Simulation summary

| compound | space group | case | theory | remark | result |
|---|---|---|---|---|---|
| tetragonal titanium trialuminide | I4/mmm | N_i, tetragonal D0_22-ordered, space group I4/mmm (No. 139) | r2SCAN | not checked against measurements | ΔEf relative to the most stable N site (Al-rich limit set by E_f = 0 for a native defect) 0.00 eV; ΔEf relative to the most stable N site (Ti-rich limit set by E_f = 0 for a native defect) 0.00 eV; E_f − E_f,min for N sites at mid-range chemical potentials 0.00 eV |
| the reaction BCl3* → BCl2* + Cl* on Rh(111) | - | - | optB88-vdW//rev-vdW-DF2 | not checked against measurements | reaction energy relative to isolated adsorbed species, without coadsorbate interactions -0.69 eV |
| the aqueous cleavage of the Si-Si bond of SiH(SiH3)2-SiH3 (a cluster model of silicon) by H2F3⁻ | - | 3 further explicit waters, etchant at 1 mol/L, an alternative to the lowest path found, direct path with no adduct | LC-ωPBE-D3(BJ)/SMD//B3LYP-D4 | this method missed its lab check | overall free-energy barrier ΔG‡ (25 °C, largest climb from the reactants or any earlier minimum) 129.3 kJ/mol |
| [HfCl2(OH)2(H2O)2] in water | - | singlet state, distorted octahedral geometry | ωB97M-V/SMD//B3LYP-D4 with no outer waters | - | Hf IAO atomic charge 1.50 e; average Cl ligand charge (IAO) -0.53 e; average intrinsic atomic orbital (IAO) charge per coordinated water molecule 0.18 e; average OH ligand charge (IAO) -0.41 e; IAO charge on the most positive H 0.442 e |
| amorphous form of InGaZnO4 | - | O atom (bonded to 2 In, 1 Ga and 1 Zn at 1.96 to 2.37 Å), pristine, quenched model 5 | r²SCAN with semicore states | such values missed their lab check; a learned potential made the glass | C_Q (e²qQ/h) of ¹⁷O 2.80 MHz |
| the gas-phase dissociative ionization e⁻ + TaClBr2 → TaBr2⁺ + Cl + 2 e⁻ | - | - | B2GP-PLYP-D3(BJ)//ωB97X-D3(BJ) | not checked against measurements; a ground state's spin is unsure | thermodynamic energy threshold E_thr at 0 K 12.27 eV |
| diamond cubic silicon | Fd-3m | N_Si-Vac_Si pair, charge 0, Cs symmetry, local vibrational mode: the 2nd highest of 2 | r2SCAN | - | ν_harm(¹⁵N) − ν_harm(¹⁴N) for isotopic substitution of the defect N -17.7 1/cm; harmonic frequency shift on substituting ³⁰Si for ²⁸Si at a neighboring site 1.84 Å from the defect N atom -2.5 1/cm |
| single Ni adatom on clean NiAl(110) | - | - | RPBE | the same calculation in r2SCAN+rVV10 missed its lab check on barriers | lowest-barrier direction's hop activation energy 0.374 eV |
| van der Waals stack of two identically oriented BN monolayers in the Ab Bc arrangement | - | layers pressed together at 4 GPa, registry given from bottom to top, anions as capital letters | LDA | not checked against measurements | valence band edge Ev relative to the vacuum above the top surface -5.914 eV; CBM vs. vacuum (top surface) -1.692 eV |
| Ru | P63/mmc | W on Ru's site at the basal ⟨a⟩ edge dislocation, Burgers vector 1/3⟨11-20⟩, line along ⟨1-100⟩, glide plane (0001), one defect per 9.3 Å of line | PBEsol | - | dNN(W) at the dislocation core 2.53 angstrom; Löwdin charge on W at the dislocation core 0.25 e; separation between the most favourable binding site and the centre of the dislocation core 1.8 angstrom; Voronoi excess volume of its most favourable core site before segregation 8.9 % |
| wurtzite-type AlN with gadolinium substituted on 8.33% of the cation sites | - | (0001) growth plane, +2% biaxial strain, disorder represented by a single quasi-random Al44Gd4N48 supercell | LDA | not checked against measurements | cell length a 3.214 angstrom; lattice constant c 4.921 angstrom |
| zinc-blende Si0.5Ge0.5 | F-43m | Zn_i, ordered alloy, total magnetic moment 0 μB for q = +2 and 1 μB for q = +1 | HSE06 | - | mass-weighted structural difference ΔQ = (Σ mi ΔR_i²)^½ between charge states +2 and +1 0.42 amu^½ Å; maximum displacement of any atom between the q = +2 and q = +1 geometries 0.01 angstrom |